otherwise clean (10-10)-oriented GaN surface, reaction N2H4(g) + H* → N2H3* + H2(g) (exchange with a surface group; the molecule's H atom bonds to the surface group's H atom, and the rest of the molecule stays on the surface) at a surface Ga atom, 1.32 nm² supercell by r²SCAN+rVV10 (remark: not checked against measurements) -> energy of adsorption before reaction, with negative values for bound states -2.20 eV, reaction energy from separated reactants to separated products -1.22 eV, ΔE_rxn from the separated reactants to the adsorbed products, prior to desorption -1.37 eV, E_des of the gaseous product 0.16 eV
Hf0.5Zr0.5O2:Bi (Pca2₁, 12.5% cation-site substitution, 3.12% of O sites vacant for charge balance), unstressed, one Hf14Zr14Bi4O62 SQS, uniform polarization inversion, polar → tetragonal → reversed polar by r²SCAN+rVV10 -> mean distance moved by the anions relative to the cations 0.474 Å, effective charge per anion over the polarization reversal path -1.90 e
B-doped rocksalt AlN with 8.33% of the cation sites substituted, stress-free, Al44B4N48 SQS supercell, one configuration by HSE06 on r²SCAN+rVV10 geometries (remark: not checked against measurements) -> valence-band maximum relative to that of the wurtzite phase, aligned at the anions 0.11 eV, ΔE_c relative to wurtzite (anion-aligned) -0.15 eV
a Si dangling bond (backed by two N and one O) with added H near the interface of Si4O5N2 on Si(001), 1.9 Å into the amorphous Si4O5N2 from interface 1 by DFT-r2SCAN (remark: one site in one model; this method missed its lab check) -> bond length Si-H (q = 0) 1.463 Å, harmonic wavenumber of the Si-H stretching vibration for charge state 0 2329 cm⁻¹, Si-H stretching-mode wavenumber including anharmonicity, charge state 0 2266 cm⁻¹, harmonic Si–D stretching frequency, charge state 0 1675 cm⁻¹, anharmonic Si–D stretching-mode wavenumber (q = 0) 1643 cm⁻¹
amorphous phase of In-Ga-Zn-O with 1:2:1 cation stoichiometry, Ga atom (bonded to 5 O at 1.87 to 1.98 Å), pristine, quenched model 4 by HSE06 on r²SCAN geometries (remark: such values missed their lab check; a learned potential made the glass) -> ⁷¹Ga quadrupole coupling constant (C_Q) 15.4 MHz
polar orthorhombic (Pca21) Hf0.5Zr0.5O2 with Y on 6.25% of the cation sites and compensating vacancies on 1.56% of the O sites, stress-free, one quasi-random Hf15Zr15Y2O63 cell, single domain, axis 1 the long one and 3 along the polarization as counted from fluorite by DFT-PBEsol (remark: not checked against measurements) -> elastic stiffness C44 81 GPa, elastic stiffness C55 77 GPa, elastic stiffness C66 112 GPa
low-density amorphous InGaZnO4 (5.24 g/cm³), O atom (bonded to 3 Ga and 1 Zn at 1.84 to 2.27 Å), pristine, quenched model 6 by LAK on r²SCAN geometries (remark: such values missed their lab check; a learned potential made the glass) -> electric quadrupole coupling constant C_Q of the O-17 nucleus -2.40 MHz
SiOₓ (amorphous, x = 1.75, cell formula Si40O70), one Ar atom, single-cell bottleneck in a ring containing 7 silicon and 7 oxygen atoms, center-to-nearest-atom distance 1.89 Å in the pristine glass, closest approach 2.57 Å between Ar and O by r²SCAN+rVV10 (remark: not checked against measurements; the glass is a bond-switching model) -> activation energy of permeability (peak of the lowest-barrier path across the glass, gas-phase reference) 1.52 eV, overall diffusion barrier along the optimal minimum-energy path (MEP) through the glass, referenced to the lowest-energy site 1.78 eV, ZPE correction to the permeation barrier 0.03 eV
the gas-phase reaction HN(CH3)2 + Si(O)(OSiH3)2 → Si(OH)(OSiH3)2(N(CH3)2), second reactant: a molecular model of a silanone, which is an Si=O; surface modeled: silica by collision theory for hard spheres 5 Å across (remark: not checked against measurements; no saddle was found, and the real rate may be far lower) -> upper limit to log₁₀ k at 100 °C (high-pressure limit, k in cm³ molecule⁻¹ s⁻¹) -9.4, upper limit to log₁₀ k at 200 °C (high-pressure limit, k in cm³ molecule⁻¹ s⁻¹) -9.4, upper limit to log₁₀ k at 300 °C (high-pressure limit, k in cm³ molecule⁻¹ s⁻¹) -9.3, upper limit to log₁₀ k at 400 °C (high-pressure limit, k in cm³ molecule⁻¹ s⁻¹) -9.3
Cu in place of one Al atom 2.5 Å below the Al/Sc-terminated Al3Sc(111) surface by rev-vdW-DF2 (remark: this method missed its lab check on pure metals) -> substitution energy E_sub (Cu on the Al site, elemental solid reference states) 0.48 eV, segregation energy relative to the equivalent site 4.9 Å below the surface (negative if this site is favored) 0.18 eV
antipolar Pbca phase of ZrO2 with 3.12% Ti substitution on the cation sublattice, stress-free, Zr31TiO64 SQS supercell, one configuration by DFT-r2SCAN (remark: not checked against measurements) -> smallest pseudocubic lattice constant 5.034 Å, median of the three pseudocubic lattice parameters 5.090 Å, longest pseudocubic lattice parameter 5.261 Å
amorphous Al2O3 on the (001) surface of bixbyite In2O3, Al atom (bonded to 4 O at 1.76 to 1.85 Å; 4.3 Å into the amorphous Al2O3 from the interface) in a stack by r²SCAN ΔSCF on HSE06 geometries (remark: atoms' shifts narrowly missed their lab check; one small model of the interface; the frozen core made Al's shifts 12% off in test molecules) -> Al 2p chemical shift from the average binding energy in the bulk-like region of the amorphous Al2O3 0.38 eV